Q: What does PBEsol give for the ordered FrBr₀.₄I₀.₆(110) surface (C2/m) (15.2 Å film)?
A: The surface energy is 0.18 J/m2.